Computed values

## trigonal Hf$_3$Zr$_2$S$_9$Se (space group P3m1, #156), substitutional P on the S site (site 7 of 9), 1 out of 27
r2SCAN+D3(BJ) results
substitutional energy: 3.08 eV

## tetragonal CoPdSi (space group P4/nmm, #129), substitutional Ge on the Si site, 1 out of 8
DFT-HSE06 results
remark: doubtful: it includes the strain energy of another functional's geometry
substitutional energy: 0.80 eV

## rhombohedral Cu$_7$Al$_6$ (space group R-3m, #166), substitutional Ag on the Cu site (12-fold site), 1 out of 28
SOGGA results
remark: doubtful: it includes the strain energy of another functional's geometry
substitutional energy: 0.63 eV

## cubic Hf$_4$Co$_7$Ge$_6$ (space group Im-3m, #229), substitutional Cd on the Ge site, 1 out of 12
DFT (LDA) results
remark: doubtful: it includes the strain energy of another functional's geometry
substitutional energy: 2.04 eV

## rhombohedral InGaP$_2$ (space group R-3m, #166), substitutional Hg on the In site, 1 out of 8
PET-OMat-S (machine-learned potential) results
substitutional energy: 0.79 eV

## tetragonal K$_2$HgSnSe$_4$ (space group I-42m, #121), substitutional Bi on the Hg site, 1 out of 4
PET-OMat-S (machine-learned potential) results
substitutional energy: 0.26 eV

## monoclinic Ag$_2$CO$_3$ (silver carbonate) (space group P2$_1$/m, #11), substitutional Ga on the Ag site, 1 out of 12
PET-OMat-S (machine-learned potential) results
substitutional energy: -1.05 eV

## tetragonal Co$_2$ZrSi$_2$ (space group I4/mmm, #139), substitutional Pd on the Co site, 1 out of 10
DFT-PBEsol results
substitutional energy: 0.36 eV

## orthorhombic Cd$_3$Se$_2$Te (space group Fdd2, #43), substitutional As on the Se site (site 2 of 3), 1 out of 8
DFT-PBEsol results
substitutional energy: 1.85 eV

## orthorhombic CaIrInGa$_2$Al (space group Pmma, #51), substitutional Sr on the Ca site, 1 out of 4
DFT-r2SCAN results
substitutional energy: 0.15 eV

## tetragonal MgRu$_2$Ge$_2$ (space group I4/mmm, #139), substitutional Os on the Ru site, 1 out of 10
MACE-MPA-0 (machine-learned potential) results
substitutional energy: 0.73 eV

## tetragonal SrCa$_6$Mg$_2$ (space group P4/mmm, #123), substitutional Cd on the Ca site (site 2 of 3), 1 out of 24
DFT-PBEsol results
substitutional energy: -0.33 eV

## rhombohedral Sc$_8$C$_3$Se$_3$O (space group R-3m, #166), substitutional P on the C site, 1 out of 6
DFT-r2SCAN results
substitutional energy: -0.76 eV

## orthorhombic BaCaCdAs$_2$ (space group Cmc2$_1$, #36), substitutional La on the Ba site, 1 out of 6
vdW-DF3-opt1 results
remark: doubtful: it includes the strain energy of another functional's geometry
substitutional energy: 0.54 eV

## CuSO$_4$ (copper(II) sulfate), substitutional N on the O site (1-fold site) in a sheet, 1 out of 16
DFT-r2SCAN results
remark: not the ground state
substitutional energy: 4.02 eV

## MnPd9Au2 (space group P4/mmm), Ag substituting for Au, 1 in 4
DFT-r2SCAN results
substitutional energy: 0.11 eV

## tetragonal Ag$_6$SiSO$_8$ (space group I4$_1$/amd, #141), substitutional Nb on the Ag site (5-fold site), 1 out of 12
DFT (LDA) results
remark: doubtful: it includes the strain energy of another functional's geometry
substitutional energy: -2.03 eV

## orthorhombic MoP$_2$ (molybdenum diphosphide) (space group Cmc2$_1$, #36), substitutional Pt on the Mo site, 1 out of 12
DFT-r2SCAN results
substitutional energy: 2.19 eV

## RbLi2SbBr6 (space group R-3), Cd substituting for Sb, 1 in 4
r2SCAN+rVV10 results
substitutional energy: -0.02 eV

## Pt9Zn2Sn (space group P4/mmm), Cu substituting for Pt (site 1 of 4), 1 in 18
DFT-PBEsol results
substitutional energy: 0.09 eV

## cubic Na$_3$N (sodium nitride) (space group Pm-3m, #221), substitutional O on the N site, 1 out of 8
MACE-MPA-0 (machine-learned potential) results
substitutional energy: -4.30 eV

## tistarite (titanium(III) oxide), substitutional Re on the Ti site, 1 out of 16
MACE-MPA-0 (machine-learned potential) results
substitutional energy: 5.49 eV

## tetragonal YFe$_4$As$_2$ (space group P4$_2$/mnm, #136), substitutional Si on the As site, 1 out of 8
DFT-r2SCAN results
substitutional energy: 0.24 eV

## Ca2Zn4Ga3Al (space group P-4m2), Li substituting for Zn (site 2 of 3), 1 in 16
DFT-HSE06 results
substitutional energy: 0.26 eV

## Ta3Ru (space group P4/mmm), Ag substituting for Ru, 1 in 8
DFT-r2SCAN results
remark: doubtful: it includes the strain energy of another functional's geometry
substitutional energy: 2.64 eV

## monoclinic MgZn$_7$Se$_2$Te$_6$ (space group Cm, #8), substitutional In on the Zn site (site 6 of 7), 1 out of 14
DFT-r2SCAN results
substitutional energy: 1.18 eV

## cubic antiperovskite Ca3GeO (space group Pm-3m), Se substituting for O, 1 in 8
SevenNet-l3i5+D3(BJ) (machine-learned potential) results
substitutional energy: 5.11 eV

## TaCo4Cu (space group F-43m), Fe substituting for Cu, 1 in 4
DFT-HSE06 results
remark: doubtful: it includes the strain energy of another functional's geometry
substitutional energy: -0.82 eV

## monoclinic AgZnGaS$_3$ (space group Cm, #8), substitutional P on the S site (next to 1 Ag, 1 Ga and 2 Zn), 1 out of 18
BEEF-vdW results
remark: doubtful: it includes the strain energy of another functional's geometry
substitutional energy: 1.88 eV

## tetragonal HfNi$_2$Si$_2$ (space group I4/mmm, #139), substitutional Na on the Hf site, 1 out of 5
DFT (LDA) results
remark: doubtful: it includes the strain energy of another functional's geometry
substitutional energy: 2.75 eV

## A15 Mo3Si (space group Pm-3n), Cr substituting for Si, 1 in 8
r2SCAN+rVV10 results
substitutional energy: 2.08 eV

## TiNbMo (space group P3m1), Ta substituting for Mo, 1 in 9
r2SCAN+rVV10 results
substitutional energy: 0.29 eV